Calculated properties

thermal ALD of W on W(110) using WCl5 and H2, doses: 10 Pa for 2 s then 100 Pa for 10 s, with 5 s purges | a mean-field microkinetic model on RPBE//rev-vdW-DF2 (worse than guessing on published processes) (remark: this model missed its lab check; depends on steps whose barriers are unknown; self-limited growth) | net areal density of W atoms added per cycle at 400 °C: 0.27 atoms/nm²